| crystal | symmetry | case | functional | remark | result |
|---|---|---|---|---|---|
| model SiOCH: methylated a-SiO2, 2.8 Si-CH3 nm⁻², 1.4 OH nm⁻² | - | dicarbonyl(cyclopentadienyl)(ethyl)ruthenium adsorbed on a full inhibitor layer of acetic acid (bound by AcOH + OH* → C2H3O2* + H2O; 0.7 per nm²), 1.45 nm² supercell, gas pressure 10 Pa | transition-state theory on ωB97M-V//r2SCAN+rVV10 | not checked against measurements; one patch of a glass that a learned potential made; the slab may have a lower form; with estimated vibrations | log10 θ_eq of the intact molecule at 250 °C, neglecting reactions -8.8 |
| GaP (gallium(III) phosphide) | No. 216 | 90° Shockley partials, Burgers vector 1/6⟨112⟩, line along ⟨110⟩, glide plane (111), core structure: glide set, with the single-period reconstruction, dipole array with cores 19 Å apart | r²SCAN | this method missed its lab check; the cell has little or no gap, so it may not be converged | mean dislocation core energy difference from the lowest r2SCAN structure, averaged over Ga and P cores 0.051 eV/Å |
| oxygen-vacancy–hydrogen complex near the interface of an amorphous Al2O3 film on amorphous InGa3Zn2O8 | - | 1.1 Å from interface 1 on the amorphous InGa3Zn2O8 side | HSE06 | one site in one model; a lower structure may be missing; the passivant doesn't stay bonded at the defect; includes a wider rearrangement of the stack; an unsure charge correction; not checked against measurements | reaction energy for defect passivation using H2 molecules as source or sink of atoms, Fermi level at the middle of the amorphous InGa3Zn2O8 band gap (exothermic negative) -2.19 eV |
| rock-salt MgO with 1 Be for Mg in 16 formula units | - | (111) film clamped to the lattice of TiN, space group Cm | HSE06 on r2SCAN+rVV10 geometries | not checked against measurements | calculated band gap E_g 6.25 eV |
| NiSi | Pmmn | with the a axis shorter than b | PBEsol + Boltzmann transport | the same calculation in r2SCAN missed its lab check | electrical resistivity due to phonon scattering at 295 K, current along a 11.3 μΩ·cm; phonon-limited electrical resistivity along b at 295 K 10.9 μΩ·cm; phonon-limited electrical resistivity along c at 295 K 6.83 μΩ·cm; ρ_ph,avg at 295 K (average over directions) 9.18 μΩ·cm |
| polar orthorhombic (Pca21) ZrO2 | - | (011) film at +3% biaxial strain | r2SCAN+rVV10 | - | mean Z* of Zr 5.36 e; mean Z* of O -2.68 e |
| substrate-free 1L h-BN with one adsorbed Ru atom | - | - | HSE06 | such sites, shapes and spins missed their lab check | total spin moment, charge state +1 3 Bohr magnetons; shortest Ru–N bond length, charge state +1 2.41 Å; Bader net charge on ruthenium in charge state +1 0.71 e; total spin moment, charge state 0 2 Bohr magnetons; shortest Ru–B bond length, charge state 0 2.30 Å; Bader net charge on ruthenium in charge state 0 0.22 e |
| elementary step CCHCHCHCCC* → CCHCHCHC* + C2* on NiAl(110) with mixed Al/Ni termination | - | - | optB88-vdW//rev-vdW-DF2 | not checked against measurements | reaction energy relative to isolated adsorbed species, without coadsorbate interactions -0.17 eV |
| Me2AlCl on bare Ta(110) | - | adsorbed without dissociation, 0.81/nm² | vdW-DF2 | the same calculation in r2SCAN+rVV10 missed its lab check; at best metastable, as a reacted form is lower in r2SCAN+rVV10 | adsorption energy referenced to half a gas-phase [AlMe2Cl]2 molecule -0.69 eV |
| neutral F atom interacting with a second neutral F atom in vacuum | - | state: lowest found, energy reference: free atoms | scalar-relativistic ωB97M-V | not checked against measurements | interaction energy at a separation of 0.7 Å 56.51 eV; interaction energy at a separation of 0.8 Å 28.57 eV; interaction energy at a separation of 0.9 Å 13.62 eV; interaction energy at a separation of 1 Å 5.630 eV; interaction energy at a separation of 1.1 Å 1.441 eV; interaction energy at a separation of 1.2 Å -0.620 eV |
| the aqueous cleavage of the Ge-H bond of GeH(GeH3)2-H (a cluster model of germanium) by HF | - | no further explicit waters, etchant at 1 mol/L, direct path with no adduct | ωB97M-V/SMD//B3LYP-D4 | this method missed its lab check | reactant-complex free energy at 25 °C, referenced to the free reactants 22.5 kJ mol⁻¹; G(TS) − ΣG(isolated reactants) at 25 °C for Ge–F formation and Ge–H scission with H transfer 169.2 kJ mol⁻¹; ΔG_PC relative to isolated reactants (T = 25 °C) -15.5 kJ mol⁻¹ |
| copper vacancy at the aluminum/copper-terminated (001) face of CuAl in the C2/m structure | - | ideal cleavage, energetically preferred termination, indexed in the cell with β = 125° | PBEsol | the same calculation in r2SCAN missed its lab check on pure metals' adatoms | migration energy along [0-10] 0.74 eV; Arrhenius activation energy for diffusion (formation + migration) in direction [0-10], stoichiometric material at 300 °C 0.90 eV |
| otherwise clean Si(001)-2×1 | - | reaction Si2H5* → SiH2* + SiH3* (decomposition of an adsorbed fragment; the group's SiH3 moves to a surface Si atom that is three or more bonds from its site, and its Si atom bonds to a surface Si atom that is bonded to its site) at neighbouring atoms of two dimers in one row (Si-Si2H5 and Si-H), 2.36 nm² cell | transition-state theory on HSE06-D3(BJ)//r2SCAN+rVV10 | r2SCAN+rVV10 missed its lab check on barriers; a bare dimer is flat rather than buckled in some state; a spin crossing wasn't calculated; an unconfirmed saddle | decadic logarithm of the kinetic constant for passing over the barrier, k in s⁻¹, at 400 °C 6.6; decadic logarithm of the kinetic constant for passing over the barrier, k in s⁻¹, at 600 °C 8.0; decadic logarithm of the kinetic constant for passing over the barrier, k in s⁻¹, at 800 °C 8.9; decadic logarithm of the kinetic constant for passing over the barrier, k in s⁻¹, at 1000 °C 9.5 |
| initially unpassivated InP(110) with fluorine adsorbed to an areal density of 16.3 atoms/nm² | - | removal of one surface atom as InF3(g), 1.47 nm² slab cell | HSE06//r2SCAN+rVV10 | not checked against measurements; a rebuilt layer, which a real surface needn't reach; an upper bound | energy of removal at the most favourable site found, using surface ligands where any are needed 2.92 eV |
| clean Cu(111) | - | C atom (bonded to O and Ru, and to Cu of the surface; one of 2 alike) of intact adsorbed tricarbonyl(1,3-cyclohexadiene)ruthenium, coverage 1.14 × 10¹⁴ cm⁻² | PBEsol ΔSCF on r2SCAN+rVV10 geometries | its lab check passed, but had no case like this; at best metastable, as a reacted form is lower | C 1s BE (vs. E_F, one-point calibration to experiment) 286.10 eV |
| bare Co(0001) | - | ordered monolayer of the amine C8H19N (R-NH2 → RNH2*, R = octyl) | optB88-vdW on rev-vdW-DF2 geometries | this kind of calculation missed its lab check | molecular areal density of lowest energy per molecule (candidates 3.81, 4.76 and 5.44) 3.81 molecules/nm² |